DFT results

## gas-phase dissociative electron attachment e⁻ + Ru(EtCp)Me(CO)2 → Ru(EtCp)(CO)2⁻ + CH3
r2SCAN-D4//ωB97X-D3(BJ) results
remark: not checked against measurements
0 K thermochemical threshold energy: 0.34 eV

## gas-phase dissociative electron attachment e⁻ + AlMe2(SiCl3) → AlMe2 + SiCl3⁻
PBE0-D3(BJ)//ωB97X-D3(BJ) results
remark: not checked against measurements
0 K thermochemical threshold energy: 0.28 eV